{"formula": "silanol-terminated SiO₂ (α-cristobalite, (101) face) with 4.9 single ≡Si–OH sites per nm²", "case": "C atom (in C12H21O5Ti; bonded to 3 H and O; one of 2 alike) of the adsorbed product of the step O-Ti(C5Me5)(OMe)2* + O3 → O-Ti(OMe)2(C5Me5O3)* (earlier: Ti(C5Me5)(OMe)3 binds at O-H and loses OMe as MeOH), coverage 0.61 × 10¹⁴ cm⁻²", "xc": "r2SCAN ΔSCF on r2SCAN+rVV10 geometries", "remark": "its lab check passed, but had no case like this; the product may have lower forms", "core-level C 1s binding energy (from the vacuum level of the adsorbate-free surface, calibrated to one measured line) [eV]": 291.83}
{"formula": "clean monoclinic HfO₂(1̄11)", "case": "reaction GaMe3 → GaMe2* + Me* (dissociative adsorption), computational cell spanning 1.31 nm^2", "xc": "r2SCAN+rVV10", "length of the new Ga-O bond in the product [Å]": 1.91, "length of the new C-Hf bond in the product [Å]": 2.24}
{"formula": "polar orthorhombic (Pca21) HfO₂ with Sc on 6.25% of the cation sites and compensating vacancies on 1.56% of the O sites", "case": "(001) layer, +3% biaxial strain, one quasi-random Hf₃₀Sc₂O₆₃ structure, lowest polarization-inversion path found with no constraint on the path, 32 formula units", "xc": "r2SCAN+rVV10", "remark": "not checked against measurements; the path passes a structure below both polar states; its saddle is one of uniform reversal", "switching barrier [meV per formula unit]": 12.1}
{"formula": "amorphous In-Zn oxide (In:Zn = 2:1)", "case": "In atom (with a share of the trapped electrons; neighbours O at 2.13, 2.18 and 2.23 Å; H at 2.41 Å; nearest metal Zn at 2.83 Å; 1.41 Å from the defect) at an O vacancy with one H 2.8 Å away (charge -1; as H on metal; the missing O was bonded to 3 In; the metals nearest to the vacant site are In at 1.4 Å, Zn at 2.0 Å, Zn at 2.4 Å, In at 2.5 Å and Zn at 3.2 Å)", "xc": "r2SCAN", "remark": "such values missed their lab check, which had only other elements; a learned potential made the glass; the structure isn't a minimum in HSE06; it may ionize in a larger cell; metals trap two of the electrons, and in HSE06 such forms are almost never as stable as charge +1", "quadrupole coupling C_Q of ¹¹⁵In [MHz]": -301, "field-gradient asymmetry η": 0.55}
{"formula": "Si-Si bond cleavage in Si(SiH₃)F₂-SiH₃ (a cluster model of silicon) by F⁻ in aqueous solution", "case": "plus 4 explicit H2O, etchant conc. 1 M, proceeding associatively", "xc": "DLPNO-CCSD(T)/CBS//B3LYP-D4 plus ωB97M-V/SMD solvation", "remark": "this method missed its lab check", "Gibbs energy barrier at 25 °C (largest rise from the reactants or any minimum reached first) [kJ/mol]": 66.3, "log10 of the Eyring rate per bond in s⁻¹ (25 °C, 1 mol/L of etchant)": 1.2}
{"formula": "atomic H adsorbed on Al/Rh-terminated RhAl(110) precovered with 3.0 N(CH3)2 per nm²", "case": "1.01 nm² cell", "xc": "r2SCAN+rVV10//rev-vdW-DF2", "remark": "the same calculation in rev-vdW-DF2 missed its lab check on clean surfaces", "formation energy (against H2(g)) [eV]": -0.60, "change in adsorption energy from the clean surface (positive if weaker) [eV]": 0.00}
{"formula": "ordered Hf₀.₅Zr₀.₅O₂", "sg": "Pc", "case": "Ga-Y pair (GaHf–YZr), polar orthorhombic phase, Hf and Zr in alternate (001) planes, charge -1, spin 1/2, about C1 symmetry, nucleus: O with 1 Ga at 2.00 Å, 1 Hf at 2.29 Å and 1 Y at 2.42 Å, with the most spin", "xc": "PBEsol on HSE06 geometries", "remark": "this charge is never the stable one", "isotropic ¹⁷O hyperfine coupling a [MHz]": -26.3, "axial ¹⁷O hyperfine coupling b (A∥ = a + 2b) [MHz]": -87.9, "quadrupole coupling eQVzz/h of ¹⁷O [MHz]": -8.31, "net spin on the atom (in its Voronoi cell) [electrons]": 0.588}
{"formula": "a free-standing (010) film of 6 cation layers cut from polar orthorhombic (Pca21) ZrO2", "case": "polar axis c, 2×1 cell, bare, doped with 2 Al for Zr and 1 O vacancy per 54 Å² cell, dopants in the middle layers", "xc": "one-shot HSE06 on r2SCAN+rVV10 orbitals and geometries", "remark": "not checked against measurements; the doped film is only metastable; the k-mesh can miss a band edge", "ionisation energy (face with the higher vacuum level) [eV]": 8.84, "ionisation energy (face with the lower vacuum level) [eV]": 8.80, "electron affinity (face with the higher vacuum level) [eV]": 3.90, "electron affinity (face with the lower vacuum level) [eV]": 3.86, "theoretical band gap (counting any surface states) [eV]": 4.94}
{"formula": "crystalline AlAs (F-43m) containing 6.25 C_As impurities per hundred As sites (1.4×10²¹ cm⁻³)", "case": "non-SOC calculation, ordered array of neutral impurities, host at its undoped r2SCAN lattice constants", "xc": "HSE06 on r2SCAN geometries", "remark": "not checked against measurements", "dopant scattering potential for holes (rms matrix element times cell volume, between states 0.78 Å⁻¹ apart and 0.18 eV from the band edge) [eV Å³]": 71}
{"formula": "α-Al2O3", "sg": "R-3c", "case": "interstitial Ru, charge -1, spin 1/2, about C1 symmetry", "xc": "PBEsol on HSE06 geometries", "remark": "this charge is never the stable one", "net spin on all the Al atoms [electrons]": 0.07, "net spin on all the O atoms [electrons]": 0.27, "net spin on all the Ru atoms [electrons]": 0.66}
{"formula": "O* + NH₃* → OH* + NH₂* on Al-terminated NiAl(100)", "xc": "harmonic transition-state theory on RPBE//rev-vdW-DF2", "remark": "a lower minimum lies just before the saddle", "log10 of the forward rate constant in s⁻¹ (200 °C, per site at unit coverages)": 11.9, "log10 of the forward rate constant in s⁻¹ (300 °C, per site at unit coverages)": 11.9, "log10 of the forward rate constant in s⁻¹ (400 °C, per site at unit coverages)": 11.8}
{"formula": "amorphous In-Ga oxide (In:Ga = 2:1)", "case": "O atom (bonded to 3 In and 1 Ga; to 2 In and 1 Ga without the defect; 3.36 Å from the defect) at an O vacancy (charge +2; the missing O was bonded to 4 In; nearest metals In at 2.3 Å, In at 2.3 Å, In at 2.5 Å, In at 2.7 Å and Ga at 3.8 Å)", "xc": "HSE06 on r2SCAN geometries", "remark": "such values missed their lab check; a learned potential made the glass", "quadrupole coupling C_Q of ¹⁷O [MHz]": 3.01}
{"formula": "cleavage of adsorbed Si₃H₈ to adsorbed SiH₃SiHSiH₃ plus adsorbed H on Ru/Si-terminated CsCl-type RuSi(110) precovered to 2.1 tmm per nm²", "case": "0.97 nm² cell, tmm: trimethylenemethane", "xc": "RPBE//rev-vdW-DF2", "remark": "an adsorbate has partly split; it may split as it lands; the barrier may be far too high, as the path may not begin at the reactant's lowest pose", "activation barrier from the adsorbed reactant [eV]": 0.95}
{"formula": "reaction Rh(cod)(Cp)* + O* → Rh(cyclo[CCHCHCHCH])(cod)* + OH* on Rh(111)", "case": "cod: 1,5-cyclooctadiene", "xc": "harmonic transition-state theory on optB88-vdW//rev-vdW-DF2", "remark": "the same calculation in rev-vdW-DF2 missed its lab check on barriers; an adsorbate's ring lies on the surface, and has nearly left its metal", "log10 of the backward rate constant in s⁻¹ (300 °C, per site at unit coverages)": -10.7}
{"formula": "amorphous In-Zn oxide (In:Zn = 1:2)", "case": "O atom (bonded to 2 In and 2 Zn; 3.94 Å from the defect) at interstitial H (charge -1; as a hydroxyl; nearest metals Zn at 2.5 Å, Zn at 2.6 Å, Zn at 2.6 Å, In at 2.7 Å and In at 2.7 Å)", "xc": "HSE06 on r2SCAN geometries", "remark": "such values missed their lab check; a learned potential made the glass; it may ionize in a larger cell; metals trap two of the electrons, and in HSE06 such forms are almost never as stable as charge +1; includes a lasting rearrangement of the glass", "quadrupole coupling C_Q of ¹⁷O [MHz]": -1.11}
{"formula": "bare InP(110) surface", "case": "O atom (bonded to Mo, and to In of the surface; one of 2 alike) of intact adsorbed MoO2Cl2, coverage 0.68 × 10¹⁴ cm⁻²", "xc": "PBEsol ΔSCF on r2SCAN+rVV10 geometries", "remark": "its lab check passed, but had no case like this; less sure, as electrons probably drifted into a level that the hole pulls down", "core-level O 1s binding energy (from the vacuum level of the adsorbate-free surface, calibrated to one measured line) [eV]": 535.81}
{"formula": "amorphous HfO2 on amorphous In3GaZn2O8", "case": "O vacancy (charge +2; 4.0 Å into the amorphous In3GaZn2O8 from the interface; nearest its centre are O at 0.2 Å, In at 2.1 Å and In at 2.1 Å) in a stack", "xc": "PBEsol on HSE06 geometries", "remark": "atoms' shifts narrowly missed their lab check; one small model of the interface; atoms move off their sites; the defect has rebonded away from its first site", "initial-state O 1s binding-energy shift caused by the defect (one atom 2.8 Å from the defect's centre) [eV]": 0.47, "initial-state O 1s binding-energy shift caused by the defect (one atom 3.0 Å from the defect's centre, the lower in value of 2 sorts there) [eV]": 0.46, "initial-state O 1s binding-energy shift caused by the defect (one atom 3.0 Å from the defect's centre, the higher in value of 2 sorts there) [eV]": 0.57, "initial-state O 1s binding-energy shift caused by the defect (one atom 3.2 Å from the defect's centre) [eV]": 0.60, "initial-state O 1s binding-energy shift caused by the defect (one atom 3.3 Å from the defect's centre, the lower in value of 2 sorts there) [eV]": 0.37, "initial-state O 1s binding-energy shift caused by the defect (one atom 3.3 Å from the defect's centre, the higher in value of 2 sorts there) [eV]": 0.45}
{"formula": "amorphous As2Se3", "case": "reaction Se-Se + H2 → Se-H + H-Se of one molecule with one Se-Se bond, at one 2.36 Å bond picked as typical, with the attacked Se bonded to 1 Se and 1 As, and the leaving Se to 1 Se and 1 As at an angle of 108° to the bond", "xc": "r2SCAN+rVV10", "remark": "a learned potential made the glass; other bonds change too", "zero-point correction to the transition-state energy (relative to the free gas and the empty glass) [eV]": 0.09}
{"formula": "a-In–Ga–Zn–O with cation ratio In:Ga:Zn = 2:1:1", "case": "O atom (bonded to 2 Ga and 1 Zn; 2.93 Å from the defect) at an O vacancy with one H 2.3 Å away (charge -1; as H on metal; the missing O was bonded to 1 In, 1 Ga and 1 Zn; the metals nearest to the vacant site are Ga at 1.6 Å, In at 1.8 Å, Zn at 2.6 Å, Zn at 2.9 Å and Ga at 3.4 Å)", "xc": "LAK on r2SCAN geometries", "remark": "such values missed their lab check; a learned potential made the glass; metals trap two of the electrons, and in HSE06 such forms are almost never as stable as charge +1", "quadrupole coupling C_Q of ¹⁷O [MHz]": 4.53}
{"formula": "the aqueous cleavage of the Al-N bond of Al(OH)2(H2O)-NH2 (a cluster model of AlN) by HF", "case": "3 further explicit waters, etchant at 1 mol/L, a path on which the metal first binds the new group", "xc": "DLPNO-CCSD(T)/CBS//B3LYP-D4 plus ωB97M-V/SMD solvation", "remark": "this method missed its lab check; the change with temperature is unreliable; the metal has fewer neighbors than in many solids, so may react far more easily than its film; the metal may hold too few waters; ωB97M-V's barriers on metals are below measured ones", "log10 of the Eyring rate per bond in s⁻¹ (80 °C, 1 mol/L of etchant)": 7.0}
{"formula": "carbon", "sg": "Fd3̄m", "case": "Zn at a substitutional site (ZnC), net magnetization 3 μB (q = +1), 2 μB (q = 0)", "xc": "r2SCAN + one-dimensional multiphonon theory with HSE06 coupling", "remark": "the spin is unsure; the carrier changes its orbital on the way; from an extrapolated curve; other routes probably dominate; such values missed their lab check badly, and real capture can be far faster", "direct multiphonon capture cross-section at 300 K (hole capture at charge 0) [cm²]": 7.9e-17}
{"formula": "decomposition of surface-bound Al(C₂H₅)₂ to surface-bound Al(C₂H₅) and C₂H₅ on aluminum-terminated Ni₂Al₃(101̄1)", "xc": "harmonic transition-state theory on rev-vdW-DF2", "remark": "this method missed its lab check on barriers; the saddle has no imaginary mode on a rigid slab", "log10 of the forward rate constant in s⁻¹ (200 °C)": 12.1, "log10 of the forward rate constant in s⁻¹ (300 °C)": 12.2, "log10 of the forward rate constant in s⁻¹ (400 °C)": 12.2, "log10 of the backward rate constant in s⁻¹ (300 °C, per site at unit coverages)": 6.4}
{"formula": "cubic yttrium sesquioxide", "sg": "Ia3̄", "case": "Y-site Cu (CuY), charge -2, on the Y site with 6 O at 2.25 to 2.33 Å, atom: Y with 6 O at 2.15 to 2.36 Å, 3.5 Å from the defect", "xc": "r2SCAN", "Bader charge of Y (ground state) [e]": 2.20, "change in the Bader charge of Y (from the perfect crystal) [e]": -0.01}
{"formula": "wurtzite AlN", "sg": "P63mc", "case": "Ge on Al's site next to Zr on Al's site, charge -1, spin 1/2, about Cs symmetry, nucleus: Ge with 3 N at 1.98 to 2.00 Å and 1 Zr at 2.60 Å, part of the defect, 2.6 Å from the atom with the most spin", "xc": "r2SCAN on HSE06 geometries", "quadrupole coupling eQVzz/h of ⁷³Ge [MHz]": 63.6, "net spin on the atom (in its Voronoi cell) [electrons]": 0.129}